DFT results

At the GGA-PBEsol level, nickel on the cobalt site in monoclinic Li$_2$CoCrO$_4$ [P2/m, #10] (sublattice concentration 1/8) shows a lattice parameter along the a axis of 4.913 Å, a b lattice parameter of 2.830 Å, a c of 5.002 Å, an average nearest-neighbor distance at the 6-coordinate dopant site of 2.006 Å and an atomic volume change ΔΩ/Ω$_0$ of 0.301 %.
At the r²SCAN level, hexagonal NbPdSi [P$\bar{6}$2m, #189] shows a lattice parameter along the a axis of 6.423 Å, a c of 3.806 Å, a crystal density of 8.332 g/cm^3, an avg. NN distance r$_{NN}$ of 2.512 Å and a separation of the closest pair of atoms of 2.429 Å.
At the r²SCAN level, lutetium on the vanadium site in scheelite-type ScVO$_4$ (sublattice concentration 1/8) shows a lattice parameter along the a axis of 4.918 Å, a c of 10.58 Å, an average nearest-neighbor distance at the 4-coordinate dopant site of 2.079 Å and an atomic volume change ΔΩ/Ω$_0$ of 2.382 %.
At the r²SCAN level, a substitutional Al impurity at the Ge site in Cu2 Ge1 S2 Te2 Zn1 [Fmm2] (1 in every 4 substituted) shows a lattice parameter along the a axis of 7.785 Å, a b lattice parameter of 8.107 Å, a c of 11.44 Å, an average nearest-neighbor distance at the 4-coordinate dopant site of 2.440 Å and an atomic volume change ΔΩ/Ω$_0$ of -0.373 %.
At the HSE level, arsenic on the sulfur site (5-fold site) in monoclinic Ba$_2$SiO$_2$S$_2$ [P2$_1$/m, #11] (sublattice concentration 1/8) shows a lattice parameter along the a axis of 6.621 Å, a b lattice parameter of 6.157 Å, a c of 8.122 Å, a mean nearest-neighbor distance d$_{NN}$ of the dopant site of 2.317 Å and an atomic volume change ΔΩ/Ω$_0$ of 1.042 %.
According to GGA-PBEsol, rocksalt ScS [Fm$\bar{3}$m, #225] has a lattice parameter along the a axis of 5.147 Å. In experiments on ScS (Fm-3m), a = 5.19 Å (NaCl type, 298 K).
According to r²SCAN, Si substituting for P in Al7PAs6 [Cm] (1 in 5) has a lattice parameter along the a axis of 13.25 Å, a b lattice parameter of 4.003 Å, a c of 12.01 Å, an average nearest-neighbor distance at the 4-coordinate dopant site of 2.424 Å and an atomic volume change ΔΩ/Ω$_0$ of 0.430 %.
At the r²SCAN level, cubic K$_3$WS$_4$ [I$\bar{4}$3m, #217] shows a lattice parameter along the a axis of 7.695 Å, a crystal density of 3.129 g/cm^3, an avg. NN distance r$_{NN}$ of 2.579 Å and a separation of the closest pair of atoms of 2.241 Å.